{"compound": "w-Al0.67Sc0.33N(0001) capacitor (Mo(110) electrodes, shorted, V = 0)", "system": "8 cation planes thick, ordered alloy with zigzag chains of the rarer cation, bcc Mo strained to fit the film, abrupt single-domain model, with 1/3 N added for each outermost cation at its top interface, polarized away from the top interface", "method": "TASK on r²SCAN+rVV10 geometries", "remark": "not checked against measurements; an electrode reconstructed", "out-of-plane electric field in the film (negative when opposite to the polarization) [MV/cm]": 1.4}